the aqueous cleavage of the Si-C bond of Si(CH3)(OH)2-CH3 (a cluster model of a low-k organosilicate) by F⁻, 3 further explicit waters, etchant at 1 mol/L, an alternative to the lowest path found, dissociative path by r2SCAN-D4/SMD//B3LYP-D4 (remark: this method missed its lab check; rough, as a constrained structure stands in for a saddle) → ΔG‡(25 °C, largest rise from reactants or any earlier minimum) 180.4 kJ mol⁻¹
Si–O bond rupture in Si(OH)3-OH on reaction with H3PO4 in aqueous medium, microsolvated by 2 extra waters, 1 mol/L etchant, associative route by LC-ωPBE-D3(BJ)/SMD//B3LYP-D4 (remark: this method missed its lab check) → ΔG‡(25 °C, largest rise from reactants or any earlier minimum) 51.1 kJ mol⁻¹, log10 of the Eyring rate constant per bond (s⁻¹) at 25 °C and 1 M etchant 3.8
Hf–N bond breaking by HF(aq) aided by H3O⁺(aq) at an oxidized hafnium nitride surface (cluster model: Hf(OH)3-NH2), 1 M pre-complexed etchant, +3 explicit H2O, new metal-ligand bond forms first by PBE0-D3(BJ)/SMD//B3LYP-D4 (remark: this method missed its lab check; the metal has fewer neighbors than in many solids, so may react far more easily than its film; the metal may hold too few waters; ωB97M-V's barriers on metals are below measured ones) → ΔG‡(25 °C, largest rise from reactants or any earlier minimum) 45.3 kJ mol⁻¹, base-10 logarithm of the per-bond Eyring rate in s⁻¹ at 25 °C and a pre-associated etchant concentration of 1 mol L⁻¹ 4.9
aqueous oxidation of the Si-As bond of SiF3-AsH2 (a cluster model of arsenic-doped silicon) by peracetic acid, microsolvated by 3 additional H2O, c(etchant) = 1 mol/L, oxidation in multiple steps by ωB97M-V/SMD//B3LYP-D4 (remark: this method missed its lab check) → ΔG‡(25 °C, largest rise from reactants or any earlier minimum) 68.6 kJ mol⁻¹, log10 of the Eyring rate constant per bond (s⁻¹) at 25 °C and 1 M etchant 0.8, log_10 of the per-bond second-order Eyring rate constant (M⁻¹ s⁻¹) at 25 °C in the dilute limit 0.8
rupture of the Si–N linkage of the SiF2-NH moiety in a ring-shaped silicon nitride model cluster, SiF2NH(SiH2NH), by H3PO4 in water, associative alternative to the lowest reaction path identified, at 1 M etchant with 3 more explicit waters by ωB97M-V/C-PCM//B3LYP-D4 (remark: this method missed its lab check; ωB97M-V's Si-N barriers are far below those from measured etch rates) → ΔG‡(25 °C, largest rise from reactants or any earlier minimum) 31.6 kJ mol⁻¹
reaction of the HF2⁻ anion with SiF3–OSiH3 (model compound for SiO2) that cleaves the Si–O linkage in water, microsolvated by 2 extra waters, 1 mol/L etchant, associative route by ωB97M-V/SMD//B3LYP-D4 (remark: this method missed its lab check; rough, as its top isn't a saddle) → ΔG‡(25 °C, largest rise from reactants or any earlier minimum) 26.2 kJ mol⁻¹, log10 of the Eyring rate constant per bond (s⁻¹) at 25 °C and 1 M etchant 8.2, log_10 of the per-bond second-order Eyring rate constant (M⁻¹ s⁻¹) at 25 °C in the dilute limit 8.2
oxidation of the Ge–H bond in the SiGe cluster model GeH(SiH3)2–H by H2SO5 in aqueous solution, concerted oxidation pathway, 3 extra explicit waters, 1 mol L⁻¹ pre-associated etchant by LC-ωPBE-D3(BJ)/SMD//B3LYP-D4 (remark: this method missed its lab check; B3LYP-D4 and ωB97M-V disagree, so the saddle may be misplaced; ωB97M-V's barriers for Ge and SiGe are far above those from measured etch rates) → ΔG‡(25 °C, largest rise from reactants or any earlier minimum) 146.1 kJ mol⁻¹, base-10 logarithm of the per-bond Eyring rate in s⁻¹ at 25 °C and a pre-associated etchant concentration of 1 mol L⁻¹ -12.8
HF-induced rupture of the Zn–O bond of Zn(OH)(H2O)2–OIn(OH)2(H2O) in aqueous medium (cluster representing an oxide of In, Ga, Zn or Sn, like IGZO or ITO), 1 M etchant, 3 more waters treated explicitly, bond from the metal to the incoming group forms first by LC-ωPBE-D3(BJ)/SMD//B3LYP-D4 (remark: this method missed its lab check; the metal has fewer neighbors than in many solids, so may react far more easily than its film; the metal may hold too few waters; ωB97M-V's barriers on metals are below measured ones; forms with a further bridge, which can be much lower, were left out) → ΔG‡(25 °C, largest rise from reactants or any earlier minimum) 40.1 kJ mol⁻¹, log10 of the Eyring rate constant per bond (s⁻¹) at 25 °C and 1 M etchant 5.8
the aqueous cleavage of the Si-N bond of Si(CH3)(OH)2-NHSiH3 (a cluster model of SiCN) by water (helped by NH3), 3 further explicit waters, etchant at 1 mol/L, an alternative to the lowest path found, associative path by ωB97M-V/C-PCM//B3LYP-D4 (remark: this method missed its lab check; ωB97M-V's Si-N barriers are far below those from measured etch rates) → ΔG‡(25 °C, largest rise from reactants or any earlier minimum) 95.2 kJ mol⁻¹
wet-etch step in which HCl in water breaks the Zr-O bond of the ZrO2 cluster model Zr(OH)2F-OZr(OH)3, 1 M pre-complexed etchant, +3 explicit H2O, new metal-ligand bond forms first by LC-ωPBE-D3(BJ)/SMD//B3LYP-D4 (remark: this method missed its lab check; the metal has fewer neighbors than in many solids, so may react far more easily than its film; the metal may hold too few waters; ωB97M-V's barriers on metals are below measured ones; forms with a further bridge, which can be much lower, were left out) → Gibbs free energy barrier at 25 °C (largest rise from the reactants or any preceding minimum, including off-path minima) 52.8 kJ mol⁻¹
aqueous cleavage of the Ti-O bond of Ti(OH)3-OSi(OH)3 (a cluster model of a silicate of Ti) by acid hydrolysis with H3O⁺, microsolvated by 3 additional H2O, c(etchant) = 1 mol/L, bond hydrolysis by LC-ωPBE-D3(BJ)/SMD//B3LYP-D4 (remark: this method missed its lab check; the metal has fewer neighbors than in many solids, so may react far more easily than its film; the metal may hold too few waters; ωB97M-V's barriers on metals are below measured ones; forms with a further bridge, which can be much lower, were left out) → ΔG‡(25 °C, largest rise from reactants or any earlier minimum) 29.0 kJ mol⁻¹, log10 of the Eyring rate constant per bond (s⁻¹) at 25 °C and 1 M etchant 7.7
the aqueous cleavage of the Si-O bond of SiF3-OPO(OH)2 (a cluster model of phosphosilicate glass) by water, 3 further explicit waters, in pure water, associative path by LC-ωPBE-D3(BJ)/SMD//B3LYP-D4 (remark: this method missed its lab check) → ΔG‡(25 °C, largest rise from reactants or any earlier minimum) 29.4 kJ mol⁻¹, log10 of the Eyring rate constant per bond (s⁻¹) in pure water at 25 °C 7.6